Q: What does LDA on r2SCAN+rVV10 geometries give for a free-standing (110) film of 6 cation layers cut from tetragonal (P42/nmc) ZrO2 (indexed on a 3.6 × 3.6 × 5.2 Å cell, with 1 NH3 taken up on each face per 26 Å² cell) (remark: not checked against measurements; the bare film is only metastable; it may have no barrier to the lower form; only metastable)?
A: The E_ads per NH3 on the clean slab (negative if exothermic) is -1.685 eV.

Task: estimate the DFT (r2SCAN) result for B2Ti [P6/mmm] (AlB2 structure, under uniaxial tensile stress along [10-10]).
Answer: smallest boron–boron separation at maximum stress between atoms that were neighbours at zero strain 1.73 Å, longest B–B bond length at peak stress (bonds as defined in the unstrained crystal) 2.14 Å, minimum Ti–B distance at maximum stress among atoms that are neighbors in the unstrained crystal 2.42 Å and maximum Ti–B bond length at peak stress (bonds as defined in the unstrained crystal) 2.49 Å